α-alumina in R-3c, hafnium at the aluminum position next to germanium at the aluminum position, charge state 0 by r2SCAN meta-GGA (remark: such values missed their lab check, which had only other elements) → initial-state Al 2p core-level binding-energy shift relative to the perfect crystal, averaged over 2 atoms 2.9 Å from the defect center -0.01 eV, initial-state Al 2p core-level binding-energy shift relative to the perfect crystal, averaged over 3 atoms 3.1 Å from the defect center -0.23 eV